compound & space group & system & theory & remark & static k value & experiment \\
\hline
BeZn$_{4}$SeTe$_{4}$ & Imm2 & (100) plane strained biaxially by +1.5% & GGA-PBEsol & doubtful & 11.1 & - \\
MgCdPt$_{2}$O$_{6}$ & R3 & at the lattice parameters of MgZnPt$_{2}$O$_{6}$ & r²SCAN & - & 12.4 & - \\
AgZn2AlSe4 & I-42m & - & GGA-PBEsol & doubtful & 10.2 & - \\
RbKNa$_{2}$SeS & Imm2 & - & GGA-PBEsol & - & 9.6 & - \\
PbGe2S6 & Fdd2 & - & r²SCAN & - & 10.2 & - \\
SrNiF6 & R-3 & - & GGA-PBEsol & - & 6.9 & - \\
ilmenite-type sodium niobate & R-3 & (0001) plane strained biaxially by +2% & r²SCAN & - & 15.1 & unstrained NaNbO3 (perovskite, Pbcm): static permittivity 350 \\
KPtO$_{6}$I & P312 & (11-20) plane strained biaxially by +0.75% & GGA-PBEsol & - & 7.4 & - \\
Li$_{2}$BeSnS$_{4}$ & I-4 & at the lattice parameters of Li$_{2}$BeSnSe$_{4}$ & GGA-PBEsol & - & 9.2 & - \\
ZrSi$_{5}$N$_{8}$ & R-3m & - & GGA-PBEsol & - & 27.0 & - \\
ScC$_{3}$O$_{6}$H$_{3}$ & R3m & at the lattice parameters of YC$_{3}$O$_{6}$H$_{3}$ & GGA-PBEsol & - & 14.5 & - \\
B$_{2}$PAs & P-4m2 & external pressure of 8 GPa & GGA-PBEsol & doubtful & 9.8 & - \\